compound & space group & theory & remark & formation energy [eV/atom] \\
\hline
LiInAs & P-3m1 & SCAN+rVV10 & doubtful: the cell isn't fully relaxed & -0.5 \\
LaAcAg2Se4 & P2/m & HSE06 & - & -1.4 \\
YCsSe2 & P-3m1 & r2SCAN & - & -2.0 \\
WSnCu6Se8 & F-43m & LDA & - & -0.3 \\